DFT results

vdW-DF-cx predicts that MgZnF4 (space group I41md) has an electron effective mass of 0.50 m_0. r²SCAN+D3(BJ)-ATM+SOC predicts that the (1 0 0) facet of matlockite-type SrFCl (space group P4/nmm) (4.2 Å thick film) has an E$_{vac}$ − E$_{VBM}$ of 8.11 eV. PBE+D3(BJ) gives a 2D slab of trigonal Sb$_{2}$Cl$_{3}$I$_{3}$ (space group P31m) (thickness 1 layer) a cleavage energy of 0.19 J m-2. DFT-PBEsol gives Y$_{\mathrm{Rh}}^{0}$ in cubic Laves phase Rh$_{2}$Y (24-atom host supercell) a mean outward NN displacement Δr around the defect of 0.032 angstrom and a greatest distance moved by any host atom of 0.127 angstrom. PBE+rVV10L predicts that the (1 0 0) facet of orthorhombic MoTi (space group Cmmm) (14.3 Å thick film) (remark: doubtful: it includes the strain energy of another functional's geometry) has a surface energy σ of 2.75 J m-2. DFT-PBEsol gives Y$_{\mathrm{Cd}}$ in cubic Cd$_{3}$MgO$_{4}$ (space group P$\bar{4}$3m) (doped with 16.7% yttrium) a computed largest energy gap near the Fermi level of 0.481 eV and a computed energy separation between the highest filled and lowest empty states of 0.000 eV. PBE+D3(BJ) predicts that Se$_{\mathrm{W}}^{0}$ (site 4 of 4) in trigonal W$_{4}$Se$_{5}$Te$_{3}$ (space group P3m1) (36-atom host supercell) has a mean outward NN displacement Δr around the defect of 0.179 angstrom and a greatest distance moved by any host atom of 0.336 angstrom. MACE-MPA-0 (machine-learned potential) predicts that the (100) surface of Cd3SSe2 (space group Imm2) (8.6 Å film) has a surface energy σ of 0.27 J m-2.